Computed values

Within DD-PBE0 on HSE06 geometries, a pair made of the nitrogen interstitial and a substitutional titanium impurity at the hafnium site in monoclinic hafnium oxide (q = +2, S = 1/2, approximately C1 symmetry) is found to have a net spin magnetization summed over all Hf sites of 0.02 electrons, a net spin magnetization summed over all N sites of 0.67 electrons, a net spin magnetization summed over all O sites of 0.31 electrons and a net spin magnetization summed over all Ti sites of 0.00 electrons.

The reaction Ge2H6(g) + H* → GeH3* + GeH4(g) (exchange with a surface group; the molecule's Ge atom gives one of its own H atoms to the leaving group, and takes the surface's) at a surface Si atom that is rebonded to a step on stepped H-covered Si(001)-(2×1) with SB steps of the rebonded type (in-plane supercell area 4.73 nm²) was studied in transition-state theory on rev-vdW-DF2//r2SCAN+rVV10 (remark: not checked against measurements), where its decadic logarithm of the rate per available site in 1/s, from the gas phase over the barrier, at 1 Torr and 400 °C equals -4.6, its decadic logarithm of the rate per available site in 1/s, from the gas phase over the barrier, at 1 Torr and 600 °C equals -2.7, its decadic logarithm of the rate per available site in 1/s, from the gas phase over the barrier, at 1 Torr and 800 °C equals -1.4, its decadic logarithm of the rate per available site in 1/s, from the gas phase over the barrier, at 1 Torr and 1000 °C equals -0.6, its log10 k (s⁻¹) for barrier crossing from the adsorbed state, 400 °C equals 3.4 and its log10 k (s⁻¹) for barrier crossing from the adsorbed state, 600 °C equals 5.8.

Within ωB97M-V/C-PCM//B3LYP-D4, breaking of the molybdenum-oxygen (Mo-O) bond of the MoO3 model cluster MoO2(OH)-OMoO2OH by ethanedioic acid in water (microsolvated by 3 extra waters, 1 mol/L etchant, metal binds the entering ligand first) (remark: this method missed its lab check; includes the metal's uptake of water; the metal may hold too few waters; forms with a further bridge, which can be much lower, were left out) is found to have a free energy of the pre-reaction complex with respect to the isolated reactants at 25 °C of 3.0 kJ mol⁻¹, a G_rel of the 1st TS (forming Mo–O bond, 25 °C, zero at separated reactants) of 13.0 kJ mol⁻¹, a Gibbs free energy at 25 °C of intermediate Int1 (after the metal binds a new ligand other than water, before bond cleavage) referenced to the infinitely separated reactants of -36.9 kJ mol⁻¹, a Gibbs energy of the 2nd intermediate with respect to the infinitely separated reactants at 25 °C (bond retained, new group other than water coordinated to the metal) of -45.3 kJ mol⁻¹, a ΔG‡ for Mo-O bond cleavage via TS3 measured from the separated reactants at 25 °C of -13.1 kJ mol⁻¹ and a G_rel of the product complex (25 °C, reference: infinitely separated reactants) of -26.2 kJ mol⁻¹.

Within ωB97M-V/C-PCM//B3LYP-D4, the aqueous cleavage of the Si-O bond of Si(OSiH3)(OH)F-OSiH3 (a cluster model of SiO2) by HF with HCl (3 further explicit waters, etchant at 1 mol/L, its parts already together, associative path) (remark: this method missed its lab check) is found to have an effective activation Gibbs energy at 25 °C (maximum rise above the lowest preceding minimum, reactants included) of 59.0 kJ mol⁻¹ and a log₁₀(k_TST/s⁻¹) per bond (25 °C, [preassociated etchant] = 1 M) of 2.5.

Within LAK on r2SCAN geometries, an O atom (neighbours In at 2.10 Å (which has 6 O), In at 2.11 Å (5 O), In at 2.14 Å (6 O); 2.56 Å from the defect) at an O vacancy holding two H (charge 0; as two H on metals; the missing O was bonded to 3 In; nearest metals In at 2.0 Å, In at 2.3 Å, In at 2.5 Å, Zn at 2.9 Å and In at 3.4 Å) in amorphous In-Zn oxide (In:Zn = 5:1) (remark: such values missed their lab check; a learned potential made the glass) is found to have a ¹⁷O quadrupole coupling constant (C_Q) of 3.97 MHz and an electric field gradient asymmetry parameter of 0.56.

Within r2SCAN meta-GGA, a pair made of a substitutional zinc impurity at the aluminum site and a substitutional hafnium impurity at the aluminum site in alpha-alumina [R-3c, #167] (defect charge of 0) (remark: such values missed their lab check) is found to have an initial-state contribution to the O 1s XPS binding-energy shift from the pristine crystal, averaged over 3 atoms 1.6 Å from the defect centre of -0.08 eV, an initial-state contribution to the O 1s XPS binding-energy shift from the pristine crystal, averaged over 3 atoms 2.7 Å from the defect centre of -0.20 eV, an initial-state contribution to the O 1s XPS binding-energy shift from the pristine crystal, averaged over 3 atoms 3.0 Å from the defect centre of 0.30 eV and an initial-state contribution to the O 1s XPS binding-energy shift from the pristine crystal, averaged over 2 atoms 4.6 Å from the defect centre of -0.15 eV.

The reaction SiH3(g) + H* → SiH4(g) (abstraction by a radical) at a surface Sn atom next to Ge on Ge(001)-(2×1):H (in-plane supercell area 2.56 nm²) was studied in rev-vdW-DF2//r2SCAN+rVV10 (remark: r2SCAN+rVV10 missed its lab check on barriers; no saddle was found), where its effective energy barrier including the desorption step (largest climb from any state to any later state) equals 0.20 eV.

The reaction O-Fe(C5H5)* + H2S → O-Fe(SH)* + CpH (co-reactant's ligand exchange; following O-H* + FeCp2 → O-Fe(C5H5)* + CpH; the grafted Fe is bonded to one O and one OH of the surface) on α-cristobalite SiO2(101) with 4.9 Q3 silanols (single Si-OH) per nm² (in-plane supercell area 1.63 nm²) was studied in rev-vdW-DF2//r2SCAN+rVV10 (remark: r2SCAN+rVV10 missed its lab check on barriers), where its forward reaction barrier from the adsorbed state equals 0.56 eV, its TS energy vs. separated reactants equals 0.08 eV, its reverse barrier height with respect to the products in their adsorbed state equals 0.96 eV and its effective energy barrier including the desorption step (largest climb from any state to any later state) equals 1.04 eV.

Within harmonic transition-state theory on RPBE//rev-vdW-DF2, the decomposition of AlI3* to AlI2* + I* over Al/Ir-terminated IrAl(110) in the presence of preadsorbed atomic chlorine (7.8 atoms/nm²) (slab cell with a surface area of 1.02 nm²) (remark: the layer rearranges into a higher form than its reference, and a lower one may exist; the barrier may be too high, as the path starts above the reactants' lowest state; the saddle is mainly another motion than the bond's breaking; may be too fast, as any rise to the separated fragments isn't counted; the reactant is unbound in this method, so this means little) is found to have a log10(kf/s⁻¹) at 200 °C of 6.5, a log10(kf/s⁻¹) at 300 °C of 7.5 and a log10(kf/s⁻¹) at 400 °C of 8.3.

An In atom (with a share of the trapped electrons; neighbours O at 2.18, 2.22, 2.24 and 2.45 Å; nearest metal Ga at 2.68 Å; 1.72 Å from the defect) at an O vacancy holding one H (charge -1; as H on metal; the missing O was bonded to 1 In and 2 Ga; nearest metals Ga at 1.6 Å, In at 1.7 Å, Ga at 2.1 Å, In at 3.5 Å and In at 3.6 Å) in amorphous In-Ga-Zn oxide (In:Ga:Zn = 4:1:1) was studied in r2SCAN meta-GGA (remark: a learned potential made the glass; it may ionize in a larger cell; metals trap two of the electrons, and in HSE06 such forms are almost never as stable as charge +1), where its sphere-projected s population difference for the same atom (defective minus defect-free) equals 0.17.

Within r2SCAN+rVV10, the band of the antisymmetric C-H stretch of CH3 bonded to N (the higher in wavenumber of 2 such; 7 modes per cell) at the reacting site after the step Hf(NMe2)4 → Hf(NMe2)3* + NMe2* on pristine Ru(0001) slab (1.0 nm² per periodic cell) (remark: not checked against measurements; the product may have lower forms) is found to have an IR intensity per cell with the field normal to the surface of 45 km/mol.

An ordered monolayer of the thiol C6H6S (R-SH → RS* + ½ H2, R = phenyl) on pristine (110) facet of Nb (coverage 3.72 molecules nm⁻², 2 per surface cell) was studied in r2SCAN+rVV10 on rev-vdW-DF2 geometries (remark: not checked against measurements; a ring has leant over, and binds through its carbons), where its grafting energy per molecule from the vapour onto the ungrafted surface (favourable when negative) equals -3.69 eV.

A Ga atom (bonded to 1 O at 1.91 Å and 3 N at 1.93 to 1.97 Å; 3.5 Å from the defect's centre; 0.9 Å into the Al0.25Ga0.75N from the interface at the Ga face (0001) of Al0.25Ga0.75N) at interstitial H (charge +1; 0.7 Å into the amorphous Al2O3 from the interface at the Ga face (0001) of Al0.25Ga0.75N) in a stack of Al2O3 on (0001) Al0.25Ga0.75N was studied in r2SCAN ΔSCF on HSE06 geometries (remark: atoms' shifts narrowly missed their lab check; one small model of the interface; the glass has partly ordered; a bond of the stack has broken), where its Ga 2p core-level shift (CLS) referenced to the same atom in the defect-free cell equals 0.39 eV.

A Ga atom (neighbours O at 1.82, 1.85 and 1.93 Å; nearest metal Ga at 2.61 Å; 3.27 Å from the defect) with the most spin in its sphere at an O vacancy holding one H (charge 0; as H on metal; the missing O was bonded to 3 Ga; nearest metals Ga at 1.5 Å, Ga at 2.0 Å, Ga at 3.0 Å, Ga at 3.2 Å and Ga at 3.3 Å) in amorphous Ga2O3 was studied in HSE06 on r2SCAN geometries (remark: not checked against measurements; a learned potential made the glass; this method's Ga and In couplings were 30 to 70% too small in two measured radicals; the isotropic part lacks core polarization; this form is never the stable one in HSE06), where its ⁶⁹Ga Fermi-contact hyperfine constant equals 2063 MHz, its ⁶⁹Ga principal HFCC (smallest in magnitude) equals 1992 MHz, its principal ⁶⁹Ga hyperfine coupling constant of intermediate magnitude equals 1995 MHz and its principal ⁶⁹Ga hyperfine coupling constant of largest magnitude equals 2201 MHz.

Within r2SCAN meta-GGA, a substitutional vanadium impurity at the hafnium site in HfSiO4 (hafnium silicate) [I41/amd, #141] (total magnetic moment 0 μB for q = +1 and 1 μB for q = 0) is found to have a ΔQ (+1/0) of 1.60 amu^½ Å and a maximum displacement of any atom between the q = +1 and q = 0 geometries of 0.09 Å.

RuSi (ruthenium monosilicide) [Pm-3m, #221] (sheared along [001] on the (110) plane with hydrostatic pressure held at 4 GPa, remaining stresses relaxed, stress and strain referenced to the hydrostatically compressed crystal) was studied in r2SCAN meta-GGA (remark: not checked against measurements; approximate; only a few wavevectors were tested), where its true stress at the onset of the first instability (soft phonon mode) equals 12.3 GPa and its engineering shear strain at the onset of instability equals 12.3 %.

The reaction Hf-O + NH3 → Hf-NH2 + H-O of one molecule with one Hf-O bond in amorphous La2Hf2O7 (at one 2.02 Å bond picked as typical, with the attacked Hf bonded to 6 O, and the leaving O to 2 Hf and 1 La at angles of 104° and 138° to the bond) was studied in transition-state theory on r2SCAN+rVV10 (remark: not checked against measurements; a learned potential made the glass; other bonds change too; the search is unsure in glasses with a metal; includes the molecule's move from another atom, where it may react more easily; the attacked bond doesn't fully break; no tunnelling or back reaction), where its log10(k/s⁻¹) at 400 °C, with the molecule already next to the bond equals 5.7 and its log10(k/s⁻¹) at 900 °C, with the molecule already next to the bond equals 9.0.

Within rev-vdW-DF2, the reaction Al(C2H5)3* → Al(C2H5)2* + C2H5* on Al-terminated γ-TiAl(110) precovered with 8.8 CH3 per nm² (slab cell with a surface area of 1.37 nm²) (remark: this method missed its lab check on clean surfaces' barriers; the layer has a lower arrangement that the search missed; the surface itself rearranges; the search may have missed a lower arrangement of the layer; may include a further rebuilding of the surface; the layer is metastable) is found to have an apparent activation energy relative to the gas-phase reactant of 0.57 eV.

Within r2SCAN meta-GGA, a Ga atom (neighbours O at 1.83, 1.84 and 1.90 Å; nearest metal Ga at 3.17 Å; 1.62 Å from the defect) with the most spin in its sphere at an O vacancy (charge +1; the missing O was bonded to 1 In and 2 Ga; nearest metals Ga at 1.6 Å, In at 2.1 Å, Ga at 2.8 Å, In at 3.4 Å and Ga at 3.5 Å) in amorphous InGaO_x (In/Ga = 1/1) (remark: a learned potential made the glass) is found to have a spin-up minus spin-down s-electron count in the atomic PAW sphere of 0.073 electrons, an α minus β p-electron population in the atom's PAW sphere of 0.088 electrons and a d-projected spin population within the atomic PAW sphere of 0.012 electrons.

Within transition-state theory on r2SCAN+rVV10, the reaction O-H* + O-ZnCl* → (O)2Zn* + HCl (later ligand exchange; following O-H* + ZnCl2 → O-ZnCl* + HCl; the grafted Zn is bonded to one O and one OH of the surface) on hydroxylated wurtzite ZnO (0001) bearing 5.6 bridging OH/nm² (A_cell = 1.08 nm²) (remark: this method missed its lab check on barriers; the polar slab has an unscreened field; the products lie above the transition state; the saddle may be that of another motion) is found to have a log₁₀ k at 100 °C (barrier crossing, k in s⁻¹) of -20.5, a log₁₀ k at 200 °C (barrier crossing, k in s⁻¹) of -13.2, a log₁₀ k at 300 °C (barrier crossing, k in s⁻¹) of -8.5 and a log₁₀ k at 400 °C (barrier crossing, k in s⁻¹) of -5.1.

Within LAK ΔSCF on r2SCAN geometries, a Mo atom (bonded to 1 C at 2.20 Å, 1 Si at 2.58 Å and 8 Mo at 2.58 to 3.19 Å; bonded to the added C; in the electrode's outer plane) at C on O's site (1.4 Å outside the electrode's outer plane) in a stack of amorphous SiO2 between Mo(110) electrodes with 1.8 more O per nm² (remark: atoms' shifts narrowly missed their lab check; one small model of the interface; the stack has a lower, rebuilt form) is found to have a Mo 3d5/2 CEBE (zero at EF, scale calibrated to one measured line) of 227.82 eV and a Mo 3d core-level shift relative to the mean binding energy inside the defect-free electrode of -0.30 eV.

Within r2SCAN ΔSCF on r2SCAN+rVV10 geometries, an O atom (bonded to C, and to Zr of the surface) of intact adsorbed butanal on hydroxylated monoclinic ZrO2(-111), with 4.5 bridging OH per nm² (coverage 0.75 per nm²) (remark: not checked against measurements; a bond of the surface opens) is found to have a core-level O 1s binding-energy shift (relative to O bonded to C in gaseous butanal) of -2.80 eV, an initial-state part of the O 1s shift (relative to O bonded to C in gaseous butanal) of -0.76 eV and a final-state (screening) part of the O 1s shift (relative to O bonded to C in gaseous butanal) of -2.04 eV.

Ge-Si bond oxidation by H2O2 + HCl in water (SiGe, cluster model GeH(OH)2-SiH3) (extra explicit H2O: 3, etchant: 1 M and preassociated, oxidation: multistep) was studied in ωB97M-V/SMD//B3LYP-D4 (remark: this method missed its lab check; ωB97M-V's barriers for Ge and SiGe are far above those from measured etch rates), where its effective activation Gibbs energy at 25 °C (maximum rise above the lowest preceding minimum, reactants included) equals 58.9 kJ mol⁻¹ and its log₁₀(k_TST/s⁻¹) per bond (25 °C, [preassociated etchant] = 1 M) equals 2.5.

Within r2SCAN ΔSCF, a pair made of an oxygen vacancy and a substitutional tantalum impurity at the hafnium site in ordered Hf0.5Zr0.5O2 [Pc, #7] (polar orthorhombic phase, Hf and Zr in alternate (001) planes, charge -3, on the O site with 2 Zr at 2.04 to 2.16 Å and 1 Hf at 2.13 Å, atom: O with 1 Ta at 2.07 Å, 1 Zr at 2.08 Å and 1 Hf at 2.11 Å, 2.1 Å from the defect) (remark: such values missed their lab check) is found to have an O 1s BE shift referenced to the same crystallographic site in the pristine host of -0.60 eV, an O 1s binding energy minus its site-averaged value in the defect-free lattice of -0.82 eV, an initial-state term of ΔEB(O 1s) (defective minus perfect crystal, same site) of -0.43 eV and a final-state contribution to the O 1s core-level shift relative to the same site in the perfect crystal of -0.17 eV.